Calculations on a single Ru adatom at a square-microfacet (A-type) step on Ru(0001) with Bi occupying every third site along its edge with PBEsol (remark: the same calculation in r2SCAN+rVV10 missed its lab check on metal adatoms; the adatom is metastable, as it's lower once it enters or rearranges the surface; functionals disagree on its spin; the added element's arrangement is assumed) yield an energy change on adsorbing a free atom at the step's foot (negative if bound) of -7.349 eV.
With PBEsol, we obtain for a single Ag adatom at an A-type step on Ag(111) (remark: the same calculation in r2SCAN+rVV10 missed its lab check on metal adatoms) an energy change on adsorbing a free atom at the step's foot (negative if bound) of -2.854 eV.
Calculations on an isolated Ir adatom at a close-packed step edge of Cu(100) with PBEsol (remark: the same calculation in r2SCAN+rVV10 missed its lab check on metal adatoms; the adatom is metastable, as it's lower once it enters or rearranges the surface) yield an energy change on adsorbing a free atom at the step's foot (negative if bound) of -6.417 eV.
Calculations on a single Rh adatom at an A step (with a square microfacet), with Ni in every second site of its edge, of Rh(111) with r2SCAN+rVV10 (remark: this method missed its lab check on metal adatoms; the slab's magnetism may be an artefact; the added element's arrangement is assumed) yield an energy change on adsorbing a free atom at the step's foot (negative if bound) of -5.402 eV.
Calculations on an isolated Au adatom at a close-packed step edge of Mo(110) with PBEsol (remark: the same calculation in r2SCAN+rVV10 missed its lab check on metal adatoms) yield an energy change on adsorbing a free atom at the step's foot (negative if bound) of -4.506 eV.
Calculations on a single Cu adatom at a close-packed step of Al(100) with PBEsol (remark: the same calculation in r2SCAN+rVV10 missed its lab check on metal adatoms) yield an energy change on adsorbing a free atom at the step's foot (negative if bound) of -4.051 eV.
With PBEsol, we obtain for a single Ir adatom at a B-type step on Ir(111) with Sn in every other edge site (remark: the same calculation in r2SCAN+rVV10 missed its lab check on metal adatoms; the adatom is metastable, as it's lower once it enters or rearranges the surface; the added element's arrangement is assumed) an energy change on adsorbing a free atom at the step's foot (negative if bound) of -7.148 eV.
With r2SCAN+rVV10, we obtain for the isolated Al adatom on Pt(111) at an A step (square microfacet) (remark: this method missed its lab check on metal adatoms; the slab's magnetism may be an artefact) an energy change on adsorbing a free atom at the step's foot (negative if bound) of -6.372 eV.
Calculations on the isolated Ag adatom on Co(0001) at an A step (square microfacet) with RPBE (remark: the same calculation in r2SCAN+rVV10 missed its lab check on metal adatoms) yield an energy change on adsorbing a free atom at the step's foot (negative if bound) of -2.276 eV.
With r2SCAN+rVV10, we obtain for a single Ni adatom at an A-type step on Ni(111) (remark: this method missed its lab check on metal adatoms) an energy change on adsorbing a free atom at the step's foot (negative if bound) of -4.570 eV.